DFT results

## Gd₂WO₆(120) surface (P2₁2₁2₁), terminated by 2 O, with O beneath, from the bulk band edges
HSE06 results
electron affinity: 2.8 eV

## Nb0.25Mo0.75 (Im-3m), random alloy
r2SCAN results
formation energy: -0.1 eV per atom

## pyrochlore-type scandium disilicate, Si-site vacancy (VSi), under the most favorable growth conditions for the defect
r²SCAN with HSE06 band edges results
remark: further charges may be stable
formation energy with Fermi level in mid gap: 4.28 eV

## Sb2F13 (P-1), (132) surface, ending in F (out of Sb2F9) over half a plane of F, Sb2F8 (out of Sb2F9), half a plane of F and 2 F and, on the other side, ending in half a plane of F over F (out of Sb2F9), 2 F, half a plane of F, Sb2F8 (out of Sb2F9) and 2 F
r²SCAN+rVV10 results
remark: The work function lies outside the usual range, so it may be wrong
mean surface energy: 0.14 J/m²
mean tensile surface stress averaged over directions: 0.0 N/m

## Bi₂MgS₄ (C2/m), S-site vacancy (VS), crystallographic site 4i, (x, y, z) = (0.17, 0, 0.68)
r²SCAN with HSE06 band edges results
remark: further charges may be stable
emission width at 300 K (hole capture at charge 0): 0.38 eV

## Pb₃Pa₂Se₈ (C2/m), neutral Pb-site vacancy (VPb), 2a site (0, 0, 0), Pb-rich conditions
r²SCAN+rVV10 results
formation energy: 1.9 eV

## W₀.₅Cr₀.₅ (Im3̄m), random solid solution
r2SCAN results
mean nearest neighbour distances (W–W): 2.67 Å
mean nearest neighbour distances (W–Cr): 2.64 Å
mean nearest neighbour distances (Cr–Cr): 2.63 Å

## Bi₂NiCoO₆ (P2₁/c)
r2SCAN results
volume: 11 Å³ per atom

## AgOs₂F₁₂ (P1̄)
r²SCAN+rVV10 results
layer thickness between outermost nuclei: 7.50 Å
layer spacing in the crystal: 8.35 Å
shortest contact between layers: 2.79 Å

## GeS2 (P42/nmc), N on S's site
r²SCAN+rVV10 with HSE06 band edges results
unpaired electrons (charge +1): 0.00
unpaired electrons (charge 0): 1
unpaired electrons (charge -1): 0.00

## cubic scandium oxide, Sc-site vacancy neighboring a H interstitial defect (V_Sc–Hᵢ)
HSE06 results
binding energy (positive if they attract) (Fermi level at mid-gap): 1.99 eV
binding energy (positive if they attract) (Fermi level at the conduction band's bottom): -0.74 eV
binding energy (positive if they attract) (between neutral defects): 5.06 eV

## HZO (Pc), Mg dopant on a Hf site neighboring a W dopant on a Hf site (MgHf–WHf), chemically ordered alloy
HSE06 results
remark: some electrons of Mg_Hf–W_Hf(-5) may be the host's own; Mg_Hf–W_Hf(-5) may not be converged
transition level above valence band (-3/-5): 5.28 eV
transition level below conduction band (-3/-5): 0.30 eV